Simulation summary

At the r2SCAN+rVV10 level, the (100) surface of K2AgBi in Cmcm (ending in K over AgBi) shows a shift of the outer K atoms toward the vacuum, relative to the slab midplane of -0.08 Å. At the r2SCAN level, the (100) facet of Al3 Co2 Fe1 in P4/mmm, No. 123 (top layer half a plane of Al, then FeCo2) shows a shift of the outer Al atoms toward the vacuum, relative to the slab midplane of -0.12 Å. According to r2SCAN, the (100) surface of La3Si6N11 in P4bm (ending in N over Si) has a shift of the outer N atoms toward the vacuum, relative to the slab midplane of 0.10 Å. At the r2SCAN level, the (100) surface of SrSiS3 in C2/m (ending in Sr over 2 S) shows a shift of the outer Sr atoms toward the vacuum, relative to the slab midplane of -1.18 Å. At the r2SCAN level, the (20-1) facet of Cr1 Nb2 Se4 in C2/m, No. 12 (top layer Se, then Se and Nb) shows a shift of the outer Se atoms toward the vacuum, relative to the slab midplane of -0.01 Å. According to r2SCAN, the (10-1) facet of Ca5 O6 Sr1 in C2/m, No. 12 (top layer Ca5 O6 Sr1, then Ca5 O6 Sr1) has a shift of the outer O atoms toward the vacuum, relative to the slab midplane of -0.06 Å, a shift of the outer Sr atoms toward the vacuum, relative to the slab midplane of 0.12 Å and a shift of the outer Ca atoms toward the vacuum, relative to the slab midplane of -0.06 Å. At the r2SCAN level, the (01-12) facet of Ba2 C6 Mg1 N6 O6 in R-3, No. 148 (top layer O (out of CO), then Ba, C (out of CO) and N) shows a shift of the outer O atoms toward the vacuum, relative to the slab midplane of 0.08 Å. According to r2SCAN, the (001) surface of KNaPrNbO5 in P4/nmm (ending in half a plane of K over O) has a shift of the outer K atoms toward the vacuum, relative to the slab midplane of -0.40 Å. According to r2SCAN, the (010) surface of Ta2Ni3S8 in Pbam (ending in S over Ni and S) has a shift of the outer S atoms toward the vacuum, relative to the slab midplane of 0.03 Å. At the r2SCAN level, the (010) facet of Bi2 In1 S4 in Pbam, No. 55 (top layer S, then Bi) shows a shift of the outer S atoms toward the vacuum, relative to the slab midplane of 0.04 Å. At the r2SCAN level, the (210) facet of Pd2 Si1 in Pnma, No. 62 (top layer Si, then Pd) shows a shift of the outer Si atoms toward the vacuum, relative to the slab midplane of -0.16 Å. At the r2SCAN level, the (100) surface of Pb(OH)Cl in Pnma (ending in PbH over O) shows a shift of the outer Pb atoms toward the vacuum, relative to the slab midplane of -0.21 Å and a shift of the outer H atoms toward the vacuum, relative to the slab midplane of -0.30 Å. At the r2SCAN level, the (103) facet of La1 P2 Ru2 in I4/mmm, No. 139 (top layer Ru, then P) shows a shift of the outer Ru atoms toward the vacuum, relative to the slab midplane of -0.18 Å. At the r2SCAN level, the (011) facet of In6 La1 Ni3 in Pmmn, No. 59 (top layer La, then In) shows a shift of the outer La atoms toward the vacuum, relative to the slab midplane of -0.29 Å. At the r2SCAN level, the (101) facet of B4 Mg1 in Pnma, No. 62 (top layer 2 B, then B) shows a shift of the outer B atoms toward the vacuum, relative to the slab midplane of -0.06 Å. At the r2SCAN+U level, the (010) surface of CaFeGe2O6 in C2/c (ending in 2 O over Ca) shows a shift of the outer O atoms toward the vacuum, relative to the slab midplane of -0.01 Å. According to r2SCAN, the (010) facet of Ge1 Li2 O4 Rb2 in P-1, No. 2 (top layer O, then Rb) has a shift of the outer O atoms toward the vacuum, relative to the slab midplane of -0.08 Å. At the r2SCAN level, the (010) facet of C6 Mo1 Ti5 in C2/m, No. 12 (top layer Ti2C2, then TiMoC2) shows a shift of the outer Ti atoms toward the vacuum, relative to the slab midplane of -0.17 Å and a shift of the outer C atoms toward the vacuum, relative to the slab midplane of -0.04 Å. At the r2SCAN level, the (110) surface of HfRuIrGa in F-43m (ending in HfRuIrGa over HfRuIrGa) shows a shift of the outer Hf atoms toward the vacuum, relative to the slab midplane of 0.04 Å, a shift of the outer Ru atoms toward the vacuum, relative to the slab midplane of -0.10 Å, a shift of the outer Ir atoms toward the vacuum, relative to the slab midplane of -0.12 Å and a shift of the outer Ga atoms toward the vacuum, relative to the slab midplane of 0.14 Å. At the r2SCAN level, the (130) facet of Ge1 N2 Zr4 in Cmcm, No. 63 (top layer Ge, then Zr) shows a shift of the outer Ge atoms toward the vacuum, relative to the slab midplane of 0.22 Å. According to r2SCAN, the (102) facet of F1 Mg1 Sb1 Sr1 in P4/nmm, No. 129 (top layer MgF, then Sb) has a shift of the outer Mg atoms toward the vacuum, relative to the slab midplane of 0.01 Å and a shift of the outer F atoms toward the vacuum, relative to the slab midplane of -0.20 Å. According to r2SCAN, the (10-12) facet of Ga1 Pt1 Zn2 in P6_3/mmc, No. 194 (top layer PtZn, then Zn2Ga2) has a shift of the outer Zn atoms toward the vacuum, relative to the slab midplane of -0.46 Å and a shift of the outer Pt atoms toward the vacuum, relative to the slab midplane of -0.34 Å. According to r2SCAN, the (110) facet of NaCl-type SnAs (top layer half a plane of SnAs, then SnAs) has a shift of the outer Sn atoms toward the vacuum, relative to the slab midplane of -0.26 Å and a shift of the outer As atoms toward the vacuum, relative to the slab midplane of 0.07 Å. At the r2SCAN level, the (01-11) surface of Zr2N2S in P-3m1 (ending in N over Zr) shows a shift of the outer N atoms toward the vacuum, relative to the slab midplane of -0.07 Å.